{"formula": "ordered Hf0.5Zr0.5O2", "sg": "Pc", "case": "defect pair of a Sc-on-Hf substitution and a C-on-O substitution, chemically ordered alloy, most stable configuration at every charge state", "xc": "r2SCAN meta-GGA", "remark": "not checked against measurements", "relaxation volume at charge -1, Fermi level at the top of the valence band [Å³]": 7.2, "relaxation volume of the defect with charge -1, electron chemical potential at the CBM [Å³]": 5.1, "∂E^f/∂ε_biax, (001) plane, tensile ε > 0, q = -1, E_F = VBM [meV/%]": -70, "linear coefficient of E_f(ε) for uniaxial stress in the [100] direction, ε > 0 in tension, charge state -1, ε_F at the VBM [meV/%]": 83}
{"formula": "monoclinic HfO2", "sg": "P21/c", "case": "S on O's site next to interstitial Cu, in its lowest form at each charge", "xc": "r2SCAN meta-GGA", "remark": "the supercell may bias an open shell's anisotropy; not checked against measurements", "∂E^f/∂ε_biax, (001) plane, tensile ε > 0, q = +2, E_F = VBM [meV/%]": -337, "linear coefficient of E_f(ε) for uniaxial stress in the [100] direction, ε > 0 in tension, charge state +2, ε_F at the VBM [meV/%]": -42}
{"formula": "(111)-oriented aluminum with 4.8 × 10¹⁴ fluorine atoms/cm² added to its bare surface", "case": "recoil ejection of AlF from the surface, outward-normal kick to the whole AlF group incl. shared ligands, 8 Al-Al and 1 F-Al bonds to the surface, Al 4.36 Å below the highest atom, 0.83 nm² cell, 0 K, single trajectory at 5.486 eV recoil", "xc": "r²SCAN molecular dynamics", "surface-normal KE of AlF at 12.57 fs [eV]": 4.52, "surface-normal KE of AlF at 25 fs [eV]": 3.03, "surface-normal KE of AlF at 38.59 fs [eV]": 1.80, "surface-normal KE of AlF at 59.81 fs [eV]": 1.06, "surface-normal KE of AlF at 88.81 fs [eV]": 0.61, "surface-normal KE of AlF at 118.23 fs [eV]": 0.55}
{"formula": "Co(tmeda)Cl2 adsorbed on Si-terminated CoSi2(111) precovered with 5.4 CH3 per nm²", "case": "1.49 nm² cell, tmeda: tetramethylethylenediamine", "xc": "rev-vdW-DF2", "remark": "the surface itself rearranges", "total net Bader charge summed over the adsorbate atoms [e]": -0.89, "ΔWF on adsorption [eV]": -0.53, "highest harmonic wavenumber of the adsorbate [cm^-1]": 3061}